With r2SCAN+rVV10, we obtain for KNa3Li2Sb2 (space group R-3m) a rigidity modulus of 16 GPa and a Young's modulus of 40 GPa.
Calculations on CaBi2Ta2O9(3 1 1) (space group Cmc21) with r²SCAN yield a surface formation energy of 1.03 J/m².
Calculations on Ba7Al2Bi (space group Cmc21) with r²SCAN yield a formation enthalpy of -0.34 eV atom⁻¹.
With r2SCANh, we obtain for RuNbO4 (space group P21/c) a computed direct band gap of 1.06 eV, a mass per unit volume of 6.57 g/cm3 and an energy relative to competing phases of 38 meV per atom.
Calculations on TlNbO3(11-20) (space group R3m) with r²SCAN yield a surface formation energy of 0.56 J/m².
With r²SCAN, we obtain for Li2GaAlSi4As8 (space group P-4) a formation enthalpy of -0.34 eV atom⁻¹.
With PBE0, we obtain for CsNaLiAlO3 (space group C2/m) a computed direct band gap of 5.51 eV and a mass per unit volume of 3.63 g/cm3.
With HSE, we obtain for IrSbI (space group P-3m1) a computed direct band gap of 2.03 eV.
With GGA-PBEsol, we obtain for Sn5Sb6 (space group R-3m) an average volume per atom of 28.6 Å^3/atom.
Calculations on V2Mo2O11 (space group P21/m) with r2SCAN+rVV10 yield a mass per unit volume of 4.25 g/cm3, an energy relative to competing phases of 28 meV per atom and an atomization energy per atom of 5.80 eV atom⁻¹.
With r2SCAN+rVV10, we obtain for Ba2CaB2N4 (space group R-3m) a computed Eg of 2.63 eV.
Calculations on ThRu3 (space group P63/mmc) with r²SCAN yield a rigidity modulus of 61 GPa and a Young's modulus of 161 GPa.